Calculated properties

NaO2 [Pa-3], (001) surface, 10.9 Å film by r2SCAN+D4 => E_vac − E_CBM 3.3 eV
(100)-oriented LaCuS2 surface [Pnma], slab thickness = 21.5 Å by DFT-PBEsol => E_vac − E_CBM 3.4 eV
(11-20)-oriented Ba2PdSe surface [R-3m], slab thickness = 6.8 Å by DFT-HSE06 => E_vac − E_CBM 2.5 eV
(11-20)-oriented Ga3Al2N2As3 surface [R3m], slab thickness = 7.3 Å by DFT-HSE06 => E_vac − E_CBM 3.6 eV
ordered Hf0.5Zr0.25Ti0.25Se2 [C2/m], free-standing 2D crystal, 1 monolayer by DFT (LDA) => E_vac − E_CBM 5.6 eV
Sn2HfF8 [C2/m], free-standing 2D crystal, 2-layer-thick film by HISS => E_vac − E_CBM 1.6 eV
(010)-oriented KCN6O2 surface [P-1], slab thickness = 12.1 Å by DFT-r2SCAN => E_vac − E_CBM 3.3 eV
RbHS [P21/m], (010) surface, 5.0 Å film by PBEsol+D3(BJ) => E_vac − E_CBM 1.3 eV
(10-10)-oriented LiSnS2 surface [R-3m], slab thickness = 4.3 Å by DFT (LDA) (remark: doubtful: a label or description may not fit the structure that was computed) => E_vac − E_CBM 4.9 eV
(010)-oriented MgInBr3 surface [Pnma], slab thickness = 5.9 Å by DFT-r2SCAN => E_vac − E_CBM 2.8 eV
(110)-oriented HfNH surface [F-43m], slab thickness = 5.2 Å by DFT-PBEsol => E_vac − E_CBM 3.3 eV
ZnInAsTe [R3m], (11-20) surface, 4.3 Å film by DFT (LDA) => E_vac − E_CBM 3.6 eV
(010)-oriented ordered PbSnSe0.5Te1.5 surface [C2/m], slab thickness = 8.9 Å by DFT-r2SCAN => E_vac − E_CBM 3.7 eV
(010)-oriented ZnInNO surface [Pmc2_1], slab thickness = 5.8 Å by DFT-PBEsol (remark: doubtful: the cells may differ in a second way, such as a distortion that only some of them made, so their differences needn't come from the stated change) => E_vac − E_CBM 4.7 eV
(001)-oriented orthorhombic yttrium monoaluminate surface, slab thickness = 5.2 Å by DFT-HSE06 => E_vac − E_CBM 1.7 eV
At2Br [C2], free-standing 2D crystal, 1 monolayer by HSE06+D3(BJ) => E_vac − E_CBM 4.6 eV
(100)-oriented K2SnBr4 surface [C2/m], slab thickness = 12.4 Å by DFT-r2SCAN => E_vac − E_CBM 3.3 eV
(010)-oriented CdHg2Te3 surface [Cc], slab thickness = 6.9 Å by DFT-HSE06 => E_vac − E_CBM 3.7 eV
(010)-oriented ordered In0.5Al0.5P0.5As0.5 surface [Pmm2], slab thickness = 10.2 Å by DFT-HSE06 => E_vac − E_CBM 4.1 eV
(11-20)-oriented NiAs-type magnesium telluride surface, slab thickness = 12.5 Å by revTPSS => E_vac − E_CBM 3.9 eV
(100)-oriented Rb4OBr2 surface [I4/mmm], slab thickness = 8.1 Å by HSE03 => E_vac − E_CBM 1.6 eV
(100)-oriented ordered Sn0.25Ge0.75 surface [C2], 16.7 Å thick hydrogen-passivated film by DFT (LDA) => E_vac − E_CBM 4.0 eV
CdCl2-type cadmium dibromide [R-3m], free-standing 2D crystal, 1 monolayer by DFT (LDA) => E_vac − E_CBM 4.3 eV
NbS2H [R3m], sheet, 3 layers by DFT (LDA) (remark: doubtful) => E_vac − E_CBM 4.4 eV